Calculated properties

Task: estimate the r²SCAN+rVV10 result for ZrGeTeSe₃ [Cmc2₁].
Answer: C11 108 GPa, C12 14.1 GPa, C13 14.6 GPa, C22 28.0 GPa, C23 16.9 GPa and C33 75.7 GPa

Task: estimate the r²SCAN+rVV10 result for AgBSe₂ [P-1].
Answer: C11 32.1 GPa, C12 23.9 GPa, C13 18.5 GPa, C22 32.2 GPa, C23 13.0 GPa and C33 21.9 GPa

Task: estimate the r²SCAN+rVV10 result for Ba₆AsP₂ [C2/m].
Answer: C44 7.5 GPa, C55 9.8 GPa, C66 8.4 GPa, C15 3.2 GPa, C25 3.5 GPa and C35 5.4 GPa

Task: estimate the r²SCAN+U result for ZnFe(O2)F5 [Imma].
Answer: C11 142 GPa, C12 55.1 GPa, C13 15.0 GPa, C22 132 GPa, C23 24.7 GPa and C33 19.0 GPa

Q: What does r2SCAN give for RhGa2Ge [Cmcm]?
A: The C11 is 116 GPa, the C12 is 108 GPa, the C13 is 86.1 GPa, the C22 is 287 GPa, the C23 is 77.3 GPa and the C33 is 145 GPa.

Task: estimate the r2SCAN result for YZrO₃ [C2].
Answer: C11 290 GPa, C12 115 GPa, C13 118 GPa, C22 274 GPa, C23 109 GPa and C33 267 GPa

Task: estimate the r2SCAN result for TaVW₃ [Cmcm].
Answer: C11 389 GPa, C12 188 GPa, C13 229 GPa, C22 440 GPa, C23 187 GPa and C33 380 GPa

Task: estimate the r2SCAN result for ScCr₂B₂ [I4/mmm].
Answer: C11 299 GPa, C12 278 GPa, C13 87.0 GPa, C33 528 GPa, C44 178 GPa and C66 205 GPa

Task: estimate the r2SCAN result for IrPdB [P2₁/m].
Answer: C11 371 GPa, C12 217 GPa, C13 143 GPa, C22 268 GPa, C23 120 GPa and C33 418 GPa

Q: What does r2SCAN give for PdSe2 [Pa-3]?
A: The C11 is 97.2 GPa, the C12 is 88.1 GPa and the C44 is 27.5 GPa.

Task: estimate the r2SCAN result for ZrNb₅C₄ [C2/m].
Answer: C11 392 GPa, C12 127 GPa, C13 163 GPa, C22 435 GPa, C23 147 GPa and C33 371 GPa

Q: What does r²SCAN+rVV10 give for BaYCuTe₃ [Cmcm]?
A: The C11 is 86.7 GPa, the C12 is 30.8 GPa, the C13 is 17.3 GPa, the C22 is 58.8 GPa, the C23 is 26.4 GPa and the C33 is 85.8 GPa.